Computed values

At the PET-MAD-S 1.6 (machine-learned potential) level, Au4Ca4Bi3Sb [P-43m] shows an E_form of -0.83 eV/atom.
At the r²SCAN level, In6GaP7 [R3m] shows an E_form of -0.38 eV/atom.
At the PBEsol level, Au₂ZnSnS₃Se [P1, #1] shows an E_form of -0.27 eV/atom.
At the r²SCAN level, Hf3ZrIn2 [P-3m1] shows an E_form of -0.22 eV/atom.
At the MS2 level, LaAu₂In₂ [I4/mmm, #139] (remark: doubtful: it includes the strain energy of another functional's geometry) shows an E_form of -0.65 eV/atom.
According to r²SCAN, TiSnTe4 [P2221] has an E_form of -0.37 eV/atom.
According to PBEsol+D3(BJ), AgGaSe₂ [P4̄m2, #115] has an E_form of -0.31 eV/atom. In experiments on AgGaSe2 (I-42d), the formation enthalpy is -239.4 kJ/mol (298 K, EMF).
According to vdW-DF3-opt1, ZrSe₂Cl₂ [C2/m, #12] has an E_form of -1.47 eV/atom.
According to AM05, TaMoPt₂ [Cmmm, #65] (remark: doubtful: it includes the strain energy of another functional's geometry) has an E_form of -0.49 eV/atom.
At the r2SCAN+SOC level, Ag₄Zn₂InGa [Cmmm, #65] shows an E_form of 0.03 eV/atom.
According to LDA, MgCd₄ZnTe₆ [P3m1, #156] (remark: doubtful: it includes the strain energy of another functional's geometry) has an E_form of -0.41 eV/atom.
According to AM05, Li₃NbSeTe₃ [R3m, #160] has an E_form of -0.64 eV/atom.
At the HSE06 level, NbRuSi₂ [P4/nmm, #129] shows an E_form of -0.47 eV/atom.
At the MS1 level, Nb6PtAu [Pm-3] shows an E_form of -0.35 eV/atom.
At the PBEsol level, LiZnNO₄ [I4̄, #82] shows an E_form of -0.96 eV/atom.
At the PBEsol level, Zn₂In₃GaO₈ [R3̄m, #166] shows an E_form of -1.62 eV/atom.